Computed values

crystal	symmetry	case	functional	remark	result
W3VCN	Imm2, #44	ε_biax = -3% in the (010) plane	r2SCAN+rVV10	-	DOS near EF (about ±0.2 eV) 0.363 states/eV per atom
Sr2Y	I4/mmm, #139	in the Sr2Ca lattice	HISS	doubtful	DOS near EF (about ±0.2 eV) 1.500 states/eV per atom
WSi3C4	Amm2, #38	under biaxial strain of -4.5% in the (001) plane, other dimensions fixed	GFN1-xTB (tight binding)	-	DOS near EF (about ±0.2 eV) 0.081 states/eV per atom; strain energy per atom 69.26 meV atom⁻¹; mean in-plane stress σ∥ (positive = tensile) -23.07 GPa
V4Au2CN	P-3m1, #164	-	DFT-HSE06	-	DOS near EF (about ±0.2 eV) 0.446 states/eV per atom